At the hybrid DFT (HSE06) level, KGa4AlSnP6 [P3m1] (temperature: 300) shows a lattice thermal conductivity along the most conductive direction at 300 K from the Boltzmann transport equation with HSE06 of 18.23 W/m-K, a directionally averaged lattice thermal conductivity κ_L of the isotopically pure crystal at 300 K from the HSE06 phonon BTE of 13.59 W/m-K, a four-phonon scattering fraction for heat-carrying phonons at 300 K (BTE, HSE06) of 11.6 %, a phonon mean free path at 50% cumulative lattice thermal conductivity at 300 K (BTE, HSE06) of 56.3 nm, a HSE06 lattice thermal conductivity in the a direction at 300 K from the phonon BTE of 18.23 W/m-K and a lattice thermal conductivity along the b axis at 300 K from the Boltzmann transport equation with HSE06 of 18.23 W/m-K.

According to hybrid DFT (HSE06), ordered Mg₀.₅Zn₀.₅S [#122] (temperature: 300) has a lattice thermal conductivity along the most conductive direction at 300 K from the Boltzmann transport equation with HSE06 of 15.62 W/m-K, a directionally averaged lattice thermal conductivity κ_L of the isotopically pure crystal at 300 K from the HSE06 phonon BTE of 15.32 W/m-K, a four-phonon scattering fraction for heat-carrying phonons at 300 K (BTE, HSE06) of 8.2 %, a phonon mean free path at 50% cumulative lattice thermal conductivity at 300 K (BTE, HSE06) of 193.2 nm, a HSE06 lattice thermal conductivity in the a direction at 300 K from the phonon BTE of 14.41 W/m-K and a lattice thermal conductivity along the b axis at 300 K from the Boltzmann transport equation with HSE06 of 14.41 W/m-K.

According to hybrid DFT (HSE06), Ag₂BeSiO₄ [#82] (temperature: 300) has a lattice thermal conductivity along the most conductive direction at 300 K from the Boltzmann transport equation with HSE06 of 3.44 W/m-K, a directionally averaged lattice thermal conductivity κ_L of the isotopically pure crystal at 300 K from the HSE06 phonon BTE of 3.28 W/m-K, a four-phonon scattering fraction for heat-carrying phonons at 300 K (BTE, HSE06) of 25.0 %, a phonon mean free path at 50% cumulative lattice thermal conductivity at 300 K (BTE, HSE06) of 12.3 nm, a HSE06 lattice thermal conductivity in the a direction at 300 K from the phonon BTE of 3.44 W/m-K and a lattice thermal conductivity along the b axis at 300 K from the Boltzmann transport equation with HSE06 of 3.44 W/m-K.

According to hybrid DFT (HSE06), Mg₂ZnV₂O₈ [#4] has a lattice thermal conductivity along the most conductive direction at 300 K from the Boltzmann transport equation with HSE06 of 2.98 W/m-K.

According to hybrid DFT (HSE06), CaNiCo₂O₆ [#12] (temperature: 300) has a lattice thermal conductivity along the most conductive direction at 300 K from the Boltzmann transport equation with HSE06 of 52.75 W/m-K, a directionally averaged lattice thermal conductivity κ_L of the isotopically pure crystal at 300 K from the HSE06 phonon BTE of 36.43 W/m-K, a four-phonon scattering fraction for heat-carrying phonons at 300 K (BTE, HSE06) of 6.0 %, a phonon mean free path at 50% cumulative lattice thermal conductivity at 300 K (BTE, HSE06) of 41.3 nm, a HSE06 lattice thermal conductivity in the a direction at 300 K from the phonon BTE of 52.74 W/m-K and a lattice thermal conductivity along the b axis at 300 K from the Boltzmann transport equation with HSE06 of 45.05 W/m-K.

At the hybrid DFT (HSE06) level, MgHgSe2 [I-42d] (temperature: 300) shows a lattice thermal conductivity along the most conductive direction at 300 K from the Boltzmann transport equation with HSE06 of 1.32 W/m-K, a directionally averaged lattice thermal conductivity κ_L of the isotopically pure crystal at 300 K from the HSE06 phonon BTE of 1.28 W/m-K, a four-phonon scattering fraction for heat-carrying phonons at 300 K (BTE, HSE06) of 27.7 %, a phonon mean free path at 50% cumulative lattice thermal conductivity at 300 K (BTE, HSE06) of 83.5 nm, a HSE06 lattice thermal conductivity in the a direction at 300 K from the phonon BTE of 1.23 W/m-K and a lattice thermal conductivity along the b axis at 300 K from the Boltzmann transport equation with HSE06 of 1.23 W/m-K.

According to hybrid DFT (HSE06), ZnBe2O3 [Imm2] (temperature: 300) has a lattice thermal conductivity along the most conductive direction at 300 K from the Boltzmann transport equation with HSE06 of 53.84 W/m-K, a directionally averaged lattice thermal conductivity κ_L of the isotopically pure crystal at 300 K from the HSE06 phonon BTE of 44.84 W/m-K, a four-phonon scattering fraction for heat-carrying phonons at 300 K (BTE, HSE06) of 3.4 %, a phonon mean free path at 50% cumulative lattice thermal conductivity at 300 K (BTE, HSE06) of 143.3 nm, a HSE06 lattice thermal conductivity in the a direction at 300 K from the phonon BTE of 53.84 W/m-K and a lattice thermal conductivity along the b axis at 300 K from the Boltzmann transport equation with HSE06 of 36.52 W/m-K.

At the hybrid DFT (HSE06) level, Te2O5 [C2/c] shows a lattice thermal conductivity along the most conductive direction at 300 K from the Boltzmann transport equation with HSE06 of 8.96 W/m-K.

According to hybrid DFT (HSE06), TlBaLaSc₂Se₂S₄ [#9] has a lattice thermal conductivity along the most conductive direction at 300 K from the Boltzmann transport equation with HSE06 of 0.92 W/m-K.

At the hybrid DFT (HSE06) level, Mg₂Nb₂O₇ [#15] (temperature: 300) shows a lattice thermal conductivity along the most conductive direction at 300 K from the Boltzmann transport equation with HSE06 of 6.94 W/m-K, a directionally averaged lattice thermal conductivity κ_L of the isotopically pure crystal at 300 K from the HSE06 phonon BTE of 6.26 W/m-K, a four-phonon scattering fraction for heat-carrying phonons at 300 K (BTE, HSE06) of 4.8 %, a phonon mean free path at 50% cumulative lattice thermal conductivity at 300 K (BTE, HSE06) of 25.7 nm, a HSE06 lattice thermal conductivity in the a direction at 300 K from the phonon BTE of 6.78 W/m-K and a lattice thermal conductivity along the b axis at 300 K from the Boltzmann transport equation with HSE06 of 5.81 W/m-K.

According to hybrid DFT (HSE06), BiMgVO₅ [#14] (temperature: 300) has a lattice thermal conductivity along the most conductive direction at 300 K from the Boltzmann transport equation with HSE06 of 2.82 W/m-K, a directionally averaged lattice thermal conductivity κ_L of the isotopically pure crystal at 300 K from the HSE06 phonon BTE of 2.40 W/m-K, a four-phonon scattering fraction for heat-carrying phonons at 300 K (BTE, HSE06) of 9.3 %, a phonon mean free path at 50% cumulative lattice thermal conductivity at 300 K (BTE, HSE06) of 40.6 nm, a HSE06 lattice thermal conductivity in the a direction at 300 K from the phonon BTE of 2.28 W/m-K and a lattice thermal conductivity along the b axis at 300 K from the Boltzmann transport equation with HSE06 of 2.09 W/m-K.

At the hybrid DFT (HSE06) level, Ba₄ZrN₄ [#2] (temperature: 300) shows a lattice thermal conductivity along the most conductive direction at 300 K from the Boltzmann transport equation with HSE06 of 1.28 W/m-K, a directionally averaged lattice thermal conductivity κ_L of the isotopically pure crystal at 300 K from the HSE06 phonon BTE of 1.07 W/m-K, a four-phonon scattering fraction for heat-carrying phonons at 300 K (BTE, HSE06) of 21.5 %, a phonon mean free path at 50% cumulative lattice thermal conductivity at 300 K (BTE, HSE06) of 8.3 nm, a HSE06 lattice thermal conductivity in the a direction at 300 K from the phonon BTE of 1.13 W/m-K and a lattice thermal conductivity along the b axis at 300 K from the Boltzmann transport equation with HSE06 of 0.95 W/m-K.